Calculations on Mn2AsCl (P4mm) with MS2 yield a magnetic moment of 0.00 μ_B/atom.